Computed values

## Ti$_{6}$Zn$_{2}$C in #189
r²SCAN results
formation enthalpy: -0.28 eV per atom

## InAl$_{5}$N$_{6}$ in #157
r²SCAN results
elastic-constant Debye temperature T$_{D}$: 788.5 K

## Ta$_{3}$AuZn$_{2}$ in #123
GGA-PBEsol results
bulk modulus: 187 GPa

## KSnBr$_{3}$ in #161
GGA-PBEsol results
C33: 20.30 GPa
C44: 8.37 GPa
highest Gamma-point phonon wavenumber of the calculated cell: 148.3 cm⁻¹
Poisson's ratio (Voigt–Reuss–Hill average): 0.379
longitudinal sound speed in the polycrystalline material: 2.636 km/s
v$_{t}$ (polycrystal): 1.165 km/s

## Ba$_{2}$SrMgS$_{4}$ in #10
r²SCAN results
m$_{e}$*: 0.46 m_e

## lithium niobate-type ZnGeO$_{3}$
RPA@r2SCAN results
formation enthalpy: -1.77 eV per atom

## Ca4AuCu in I422, +2% biaxial strain in the (001) plane, other dimensions held
GGA-PBEsol results
lowest Γ-point phonon frequency excluding acoustic modes (imaginary reported as negative): -46.82 cm⁻¹

## CsNaMg2P2 in P4mm
GGA-PBEsol results
calculated direct gap E$_{g}$,dir: 1.232 eV

## HgSn3S2Te2 in Cm
PET-OMat-S (machine-learned potential) results
mean atomic volume: 32.3 Å³ per atom

## PbTiSe$_{3}$ in #2
PET-MAD-S 1.6 (machine-learned potential) results
bulk modulus: 28 GPa

## B1 RbCl
LDA results
longitudinal sound speed in the polycrystalline material: 3.364 km/s
v$_{t}$ (polycrystal): 1.779 km/s
elastic-constant Debye temperature T$_{D}$: 185.4 K
experiment: longitudinal speed of sound 3.07 km/s (rock salt, 300 K, Hill average of single-crystal elastic constants, ultrasonic pulse), transverse speed of sound 1.653 km/s (rock salt, 300 K, Hill average of single-crystal elastic constants, ultrasonic pulse), Debye temperature 165 K (calorimetric, low-temperature limit)

## TaTiGe$_{2}$Si$_{2}$ in #12
MACE-MPA-0 (machine-learned potential) results
lowest Γ-point phonon frequency excluding acoustic modes (imaginary reported as negative): 104.3 cm⁻¹

## Be$_{4}$CdS$_{5}$ in #119
r²SCAN results
formation enthalpy: -1.08 eV per atom

## hexagonal ZnTiO$_{3}$
SG4 results
lowest Γ-point phonon frequency excluding acoustic modes (imaginary reported as negative): 138.1 cm⁻¹
mean high-frequency relative permittivity: 5.878
long-wavelength refractive index n$_{∞}$ averaged over polarisation directions: 2.425
Δn (n$_{e}$ − n$_{o}$): -0.239

## Y$_{3}$Sc$_{3}$RhSi$_{2}$ in #189
LDA results
remark: doubtful: it includes the strain energy of another functional's geometry
formation enthalpy: -0.70 eV per atom

## TiAl in #187
SG4 results
mean atomic volume: 16.3 Å³ per atom